Simulation summary

Calculations on initially bare Ru(0001), after adsorbing 11.9 S per nm² (0.76 nm² cell) with r²SCAN+rVV10 (remark: a rebuilt layer, which a real surface needn't reach; from a provisional projection) yield a pre-modification mean ICOHP of the Ru-Ru back bonds that survive, at surface Ru that becomes bonded to 1 added S of -1.52 eV and a mean ICOHP per intact Ru–Ru back bond in the modified surface, surface Ru carrying 1 added S of -1.41 eV.